P in Cmce, no. 64 (2 GPa) was studied in r2SCAN+D3(BJ) (remark: doubtful: it relaxed to a cell whose proportions differ from the given one's by over 8%), where its density of states within about 0.2 eV of the Fermi energy equals 0.024 states/eV per atom.
Within WC, Ta2Ge in P-3m1, no. 164 is found to have a density of states within about 0.2 eV of the Fermi energy of 0.447 states/eV per atom and a Fermi-surface average of v_F of 3.853 10⁵ m/s.